First-principles data

Formula, System, Functional, Remark, Result
AlH2(dmap) adsorbed on Al/Cu-terminated θ-CuAl2(101), dmap: 1-dimethylamino-2-propoxide, RPBE//rev-vdW-DF2, the same calculation in rev-vdW-DF2 missed its lab check; a bond is so stretched that an adsorbate may be little more than its pieces, "adsorption energy (negative if bound) -0.61 eV; formation energy (against Al(s), CH4(g), H2O(g), NH3(g) and H2(g)) 4.48 eV"
CH3_ad on the CoSi(100) facet terminated by both Co and Si in the presence of 20.5 preadsorbed cobalt atoms per nm², simulation cell of 1.17 nm² in the surface plane, optB88-vdW//rev-vdW-DF2, the same calculation in rev-vdW-DF2 missed its lab check on clean surfaces, adsorption energy (negative if bound) -2.27 eV; change in adsorption energy from the clean surface (positive if weaker) -0.04 eV
F adatom on Co/Si-terminated CoSi2(110), -, r2SCAN+rVV10//rev-vdW-DF2, the same calculation in rev-vdW-DF2 missed its lab check, adsorption energy (negative if bound) -4.98 eV; formation energy (against HF(g) and H2(g)) -1.30 eV
"MgCp2 adsorbed on Si0.5Ge0.5(100), with OH on each dimer's Si and H on its Ge, on alternate sides of the row", "non-dissociative adsorption, θ = 0.82 nm⁻²", r2SCAN+rVV10, not checked against measurements; one random arrangement of the alloy, adsorption energy (negative if bound) -0.86 eV